rev-vdW-DF2 gives the neutral point defect Va_Se (site 1 of 7) in TaHf₃Se₇Te (P3m1) (periodic cell with 36 atoms) a DOS near E_F (about ±0.4 eV) of 0.399 states/eV per atom. PBE+D3(BJ) gives an ultrathin sheet of Sn₃HfSe₈ (P2/m) (1-layer slab) a mean nearest-neighbour distance of 2.707 Å, a thickness between the outermost atoms of 3.244 Å, an a of 3.793 Å and a unit-cell parameter b of 13.25 Å. DFT-PBE gives Al₆As₅P (010) (Cm) (thickness t = 12.1 Å) an electron affinity of 4.3 eV. PBEsol+D3(BJ) gives AlInPSb (112̄0) (R3m) (thickness t = 4.3 Å) (remark: doubtful: it includes the strain energy of another functional's geometry) a surface energy per unit area of 0.8 J/m2. RPBE predicts that beta1-ZnNi (110) (P4/mmm) (thickness t = 9.4 Å) has a theoretical band gap of 0.0 eV. DFT-PBE predicts that the point defect Bi_Mo (site 2 of 2) in MoN (molybdenum mononitride) (P6₃/mmc) (1 out of 16) has an energy of substitution of 5.3 eV. rev-vdW-DF2 predicts that ZnSnTe₂ (R3m) (remark: doubtful: the gap is so narrow that the bands may be inverted) has a m_h* (harmonic average over directions) of 0.258 m_e. rigid-ion Morse (force field) predicts that Zn₅MgO₆ (P31m) has a Voigt–Reuss–Hill shear modulus of 37.52 GPa, a Young's modulus E in the Hill approximation of 103.6 GPa, an elastic stiffness coefficient c11 of 205.3 GPa, an elastic stiffness coefficient c12 of 135.4 GPa, an elastic stiffness coefficient c13 of 117.5 GPa and an elastic stiffness coefficient c33 of 167.3 GPa. SCAN gives the point defect Ba_Rb in Hg₇Rb₂ (P3̄m1) (Ba doping level: 25%) a DOS near E_F (about ±0.4 eV) of 0.398 states/eV per atom. r2SCAN+rVV10 gives the point defect Cl_O (site 3 of 4) in Hf₃ZrO₈ (P2/m) (1 out of 16) (remark: doubtful) a total spin magnetic moment of the cell of 0.500 μB and a largest local spin magnetic moment μ_spin of 0.088 μB. TPSS gives TaVTeSe7 (P1) a net magnetization of 0.1 Bohr magnetons per atom. PBEsol+D3(BJ) predicts that Ca₂PbF₆ (P3̄m1) (remark: doubtful: it includes the strain energy of another functional's geometry) has a formation energy from the elements of -3.6 eV atom⁻¹. MACE-MPA-0 (machine-learned potential) gives the point defect Ge_Si in ZnSiPAs (Cc) (1 out of 8) an energy of substitution of 0.3 eV. optB88-vdW predicts that an ultrathin sheet of LaLuTe₆ (Amm2) (1-layer slab) has an E_vac − E_F of 5.2 eV. DFT-r2SCAN predicts that TiHfSi₂ (010) (P2₁/m) (thickness t = 3.7 Å) has a mean nearest-neighbour distance of 2.525 Å, a film thickness (nucleus to nucleus) of 2.133 Å and a min. internuclear distance of 2.397 Å. DFT-PBE predicts that epsilon-indium(III) sulfide (101̄1) (thickness t = 11.0 Å) has an electron affinity of 5.3 eV. DFT-PBE gives Pb₂TiBeCa (P4/nmm) an a of 4.488 Å, a unit-cell parameter c of 11.72 Å, a crystallographic density D_x of 7.192 g/cm³, a mean nearest-neighbour distance of 2.786 Å and a min. internuclear distance of 2.465 Å. DFT-PBEsol predicts that HfSiC₂ (R3m) (remark: doubtful) has an average electron effective mass of 0.43 m_e. DFT-r2SCAN gives Mo₄S₅Te₃ (P3m1) a theoretical gap between the highest occupied and lowest unoccupied levels of 0.000 eV. DFT-PBEsol gives ZrTiGe2 (Amm2) a DOS near E_F (about ±0.2 eV) of 0.465 states/eV per atom and an avg. Fermi velocity v_F of 3.623 10⁵ m/s. Stillinger-Weber (force field) predicts that Cd₆SeS₅ (P31m) has a transverse sound velocity v_t of the polycrystalline aggregate of 2.819 km s⁻¹ and a Debye temperature derived from elastic moduli of 316.6 K. MACE-MPA-0+D3(BJ) (machine-learned potential) gives SnSiO4 (C2221) a bulk modulus B_0 of 9 GPa. As measured, Yb (Fm-3m) has a band gap of 0 eV (a metal, no gap). LAK predicts that face-centered cubic ytterbium (remark: 4f levels left out) has a theoretical band gap of 0.0 eV. LAK gives the neutral point defect Cᵢ in fcc magnesium (27 atoms per supercell, pure elements as reference) (remark: doubtful: it includes the strain energy of another functional's geometry) a formation energy E_f of 0.8 eV.